First-principles data

a NdCo₄Ga(101̄0) slab [P6/mmm] was studied in r2SCAN, where its workfunction equals 4.07 eV. Ba2(O2)F2 [Cmce] was studied in HSE06, where its computed Eg equals 4.34 eV. Within r2SCAN, against HSE06's band edges, a Na atom occupying a Mg lattice site in forsterite (magnesium orthosilicate) is found to have an acceptor transition level relative to the valence band maximum of 1.76 eV, an ionisation energy of the defect's deepest level with respect to the closer band edge of 1.76 eV, a defect-related photoluminescence (PL) peak energy of 3.65 eV and a classical barrier for nonradiative carrier capture of 2.57 eV. Within r2SCAN, Cu₃GeO₄ [Pmn2₁] is found to have a heat of formation of -0.95 eV/atom. Within r2SCAN+U, K2FeF5 [Pnma] is found to have a computed Eg of 3.88 eV. In₁₅TcSe₁₆S₈ [P1] was studied in r2SCAN+rVV10, where its bulk elastic modulus equals 17 GPa. Within r2SCAN, TiNi4Ga3 [Im-3m] is found to have a net magnetic moment μ of 0.00 Bohr magnetons per atom. Within G0W0 from r2SCAN (with r2SCAN's spin-orbit coupling added), AgGaTeSe [Cc] is found to have a computed energy difference between the lowest direct and fundamental quasiparticle gaps (G₀W₀ including spin–orbit coupling) of 0.00 eV.